r²SCAN gives CaVCrB6 (Imm2) (+1.6% biaxial strain in the (001) plane, other dimensions held) a nearest-neighbor distance averaged over all atoms of 1.977 Å, a min. V–1NN distance of 2.180 Å and a maximum distance from V to its first-shell neighbors of 2.258 Å.
r²SCAN predicts that Zr2Ti3Ge4 (P21/c) (+2.4% biaxial strain in the (001) plane, other dimensions held) has a nearest-neighbor distance averaged over all atoms of 2.640 Å, a min. Ge–1NN distance of 2.588 Å and a maximum distance from Ge to its first-shell neighbors of 3.035 Å.